Calculated properties

| crystal | case | method | remark | result |
|---|---|---|---|---|
| BP (F-43m) with Te on 6.25% of the P sites (2.7×10²¹ cm⁻³) | periodic array of neutral dopants, at the undoped r2SCAN lattice, no spin-orbit coupling | TASK on r2SCAN geometries | the same calculation in HSE06 missed its lab check | calculated change in Eg on adding as many electrons to the undoped host in jellium -0.038 eV; conductivity effective mass of the undoped host with an equal electron concentration in jellium 0.416 m0; unscreened free-carrier plasma energy of the undoped crystal with as many electrons and a uniform neutralising background 2.98 eV |
| GaSb:Se (F-43m, N_Se = 5.5×10²⁰ cm⁻³, 3.12% of Sb sites) | periodic array of neutral dopants, at the undoped r2SCAN+rVV10 lattice, no spin-orbit coupling | LAK on r2SCAN geometries | the same calculation in HSE06 missed its lab check | calculated change in Eg on adding as many electrons to the undoped host in jellium -0.005 eV |
| Zn2SnO4 (P4122) doped to 3.1×10²¹ cm⁻³ with Mo on the Zn sublattice (12.5% of sites) | periodic array of neutral dopants, site beside 6 O, at the undoped r2SCAN lattice, no spin-orbit coupling | HSE06 on r2SCAN geometries | this method missed its lab check | calculated change in Eg on adding as many electrons to the undoped host in jellium -0.291 eV; blue shift of the absorption edge of the undoped host at the same electron concentration in jellium 1.766 eV; conductivity effective mass of the undoped host with an equal electron concentration in jellium 0.539 m0; unscreened free-carrier plasma energy of the undoped crystal with as many electrons and a uniform neutralising background 2.81 eV |
| 2H-WSe2 (P63/mmc) with Sb on 1% of the Se sites (3.2×10²⁰ cm⁻³) | bulk layered crystal, periodic array of neutral dopants, at the undoped r2SCAN+rVV10 lattice, no spin-orbit coupling | r2SCAN on r2SCAN+rVV10 geometries | the same calculation in HSE06 missed its lab check | calculated hole-induced band gap change in the pristine host (jellium model, equal carrier density) 0.005 eV |
| AlSb (F-43m) with Se on 6.25% of the Sb sites (1.1×10²¹ cm⁻³) | periodic array of neutral dopants, at the undoped r2SCAN+rVV10 lattice, no spin-orbit coupling | TASK on r2SCAN geometries | the same calculation in HSE06 missed its lab check | calculated change in Eg on adding as many electrons to the undoped host in jellium -0.072 eV |
| 2H-MoTe2 (P63/mmc) substitutionally doped with iodine to 5.4×10²⁰ cm⁻³ (2.08% of the tellurium sites) | bulk layered crystal, periodic array of neutral dopants, at the undoped r2SCAN+rVV10 lattice, no spin-orbit coupling | TASK on r2SCAN+rVV10 geometries | the same calculation in HSE06 missed its lab check | calculated change in Eg on adding as many electrons to the undoped host in jellium -0.008 eV |
| BAs:Mg (F-43m, N_Mg = 5.7×10²⁰ cm⁻³, 1.56% of B sites) | periodic array of neutral dopants, at the undoped r2SCAN lattice, no spin-orbit coupling | TASK on r2SCAN geometries | the same calculation in HSE06 missed its lab check | calculated hole-induced band gap change in the pristine host (jellium model, equal carrier density) 0.010 eV; optical effective mass of the undoped host with the same number of holes in a jellium background 0.292 m0; unscreened Drude plasma frequency of the pure host with equivalent jellium-compensated hole doping 1.64 eV |
| Zn2SnO4 (P4122) doped to 3.1×10²¹ cm⁻³ with In on the Zn sublattice (12.5% of sites) | periodic array of neutral dopants, site beside 4 O, at the undoped r2SCAN lattice, site symmetry 2, no spin-orbit coupling | r2SCAN meta-GGA | the same calculation in HSE06 missed its lab check; another form is close in energy, and other methods may prefer it | calculated change in Eg on adding as many electrons to the undoped host in jellium -0.042 eV; blue shift of the absorption edge of the undoped host at the same electron concentration in jellium 1.892 eV; conductivity effective mass of the undoped host with an equal electron concentration in jellium 0.585 m0; unscreened free-carrier plasma energy of the undoped crystal with as many electrons and a uniform neutralising background 2.70 eV |
| phosphorus-doped β-Ga2O3 (C2/m) at a doping level of 6.3×10²⁰ cm⁻³ (1.67% of the gallium sites) | periodic array of neutral dopants, site beside 4 O, at the undoped r2SCAN lattice, site symmetry m, no spin-orbit coupling | TASK on r2SCAN geometries | the same calculation in HSE06 missed its lab check | calculated change in Eg on adding as many electrons to the undoped host in jellium -0.045 eV; blue shift of the absorption edge of the undoped host at the same electron concentration in jellium 1.110 eV; conductivity effective mass of the undoped host with an equal electron concentration in jellium 0.465 m0; unscreened free-carrier plasma energy of the undoped crystal with as many electrons and a uniform neutralising background 1.94 eV |
| P6_3mc ZnO with a substitutional Ge_Zn concentration of 8.8×10²⁰ cm⁻³ (2.08% of Zn sites) | periodic array of neutral dopants, at the undoped r2SCAN lattice, site symmetry 3m, no spin-orbit coupling | TASK on r2SCAN geometries | the same calculation in HSE06 missed its lab check | calculated change in Eg on adding as many electrons to the undoped host in jellium -0.093 eV; blue shift of the absorption edge of the undoped host at the same electron concentration in jellium 1.509 eV; conductivity effective mass of the undoped host with an equal electron concentration in jellium 0.503 m0; unscreened free-carrier plasma energy of the undoped crystal with as many electrons and a uniform neutralising background 2.20 eV |
| heavily titanium-doped ZnO (P63mc, 6.25% of the zinc replaced, 2.6×10²¹ dopant atoms/cm³) | periodic array of neutral dopants, at the undoped r2SCAN lattice, site symmetry m, no spin-orbit coupling | r2SCAN meta-GGA | the same calculation in HSE06 missed its lab check; another form is close in energy, and other methods may prefer it | calculated change in Eg on adding as many electrons to the undoped host in jellium -0.057 eV; blue shift of the absorption edge of the undoped host at the same electron concentration in jellium 1.958 eV; conductivity effective mass of the undoped host with an equal electron concentration in jellium 0.583 m0; unscreened free-carrier plasma energy of the undoped crystal with as many electrons and a uniform neutralising background 2.50 eV |
| Cl-doped γ-InSe (space group R3m), 2% Cl on the Se sublattice, 3.4×10²⁰ cm⁻³ | bulk layered crystal, periodic array of neutral dopants, site beside 3 In (in its layer's upper half, along z), at the undoped r2SCAN+rVV10 lattice, no spin-orbit coupling | r2SCAN on r2SCAN+rVV10 geometries | the same calculation in HSE06 missed its lab check | calculated change in Eg on adding as many electrons to the undoped host in jellium -0.003 eV |
| cubic ZnS (F-43m) with Br/(Br+S) = 3.12% (8.0×10²⁰ cm⁻³) | periodic array of neutral dopants, at the undoped r2SCAN lattice, no spin-orbit coupling | LAK on r2SCAN geometries | the same calculation in HSE06 missed its lab check | calculated change in Eg on adding as many electrons to the undoped host in jellium -0.001 eV |
| CdTe:I (F-43m, N_I = 4.5×10²⁰ cm⁻³, 3.12% of Te sites) | periodic array of neutral dopants, at the undoped r2SCAN+rVV10 lattice, no spin-orbit coupling | r2SCAN meta-GGA | the same calculation in HSE06 missed its lab check | calculated change in Eg on adding as many electrons to the undoped host in jellium -0.011 eV |
| Cl-doped α-Ga2O3 (space group R-3c), 1.04% Cl on the O sublattice, 6.5×10²⁰ cm⁻³ | periodic array of neutral dopants, at the undoped r2SCAN lattice, no spin-orbit coupling | LAK on r2SCAN geometries | the same calculation in HSE06 missed its lab check | calculated change in Eg on adding as many electrons to the undoped host in jellium -0.006 eV; conductivity effective mass of the undoped host with an equal electron concentration in jellium 0.376 m0; unscreened free-carrier plasma energy of the undoped crystal with as many electrons and a uniform neutralising background 1.54 eV |
| Zn-doped InAlP2 (P-4m2, 6.25% of In sites substituted, 6.8×10²⁰ cm⁻³) | ordered alloy, periodic array of neutral dopants, at the undoped r2SCAN lattice, no spin-orbit coupling | TASK on r2SCAN geometries | the same calculation in HSE06 missed its lab check; the band edge that is followed isn't the host's outermost in this method | calculated hole-induced band gap change in the pristine host (jellium model, equal carrier density) 0.032 eV |